DFT results

Q: What does DFT (r2SCAN) give for alpha-GaF3 (treated as non-magnetic)?
A: The ΔHf is -2.89 eV atom⁻¹.
When GaF3 (hexagonal, R-3c) is measured, the formation enthalpy is -1163 kJ/mol.

Q: What does hybrid DFT (HSE06) give for Zn2AsI (Pna21)?
A: The theoretical band gap Eg is 2.32 eV.

Task: estimate the DFT (r2SCAN) result for half-Heusler TiPtGe.
Answer: atomic volume 17.5 Å3/atom

Q: What does DFT (r2SCAN) give for Zr16Ge16Sb5As2Te9 (P2)?
A: The net magnetization is 0.00 μB per atom.

Q: What does r2SCAN+U give for Gd7Cu16MgO32 (P1) (remark: the magnetic order is undecided)?
A: The maximum on-site magnetic moment is 6.89 μ_B, the saturation magnetization is 1.06 T and the E(lowest non-FM order) − E(FM) is 0.0 meV per magnetic atom.

Q: What does DFT (r2SCAN) give for Ga5Cr(BO3)6 (P-1)?
A: The K0 is 215 GPa.

Q: What does DFT (r2SCAN) give for MoOsB4 (P-6m2)?
A: The calculated density is 9.90 g/cm3, the energy above the lowest-energy combination of other phases is 71 meV atom⁻¹, the atomisation energy per atom is 6.73 eV atom⁻¹ and the electronic density of states at the Fermi level N(EF) is 0.28 per eV per atom.

Q: What does r2SCAN+U+rVV10 give for MnSeO4 (R-3)?
A: The ΔHf is -1.18 eV atom⁻¹.

Task: estimate the DFT (r2SCAN) result for Co3Si (Cmcm).
Answer: ΔHf -0.23 eV atom⁻¹

Task: estimate the DFT (r2SCAN) result for Ca2GeO4 (Pnma).
Answer: energy gain upon hole self-trapping 0.78 eV and position of the hole polaron level relative to the valence band edge 2.04 eV

Q: What does hybrid DFT (HSE06) give for alpha-Na2S2?
A: The theoretical band gap Eg is 1.91 eV.

Q: What does r2SCAN+rVV10 give for (NH4)2Cd(NH3)2(C2O4)Cl2 (P-1)?
A: The ΔHf is -0.75 eV atom⁻¹.